Computed values

WTeSe (P63mc) | LDA (remark: doubtful: it includes the strain energy of another functional's geometry) | ΔE_mix vs. P63/mmc WTe2 and P63/mmc WSe2 25.45 meV per atom
SnSi6Ge7 (C2, no. 5) | PBEsol | Voigt–Reuss–Hill shear modulus 52.74 GPa | VRH-averaged elastic modulus E 128.5 GPa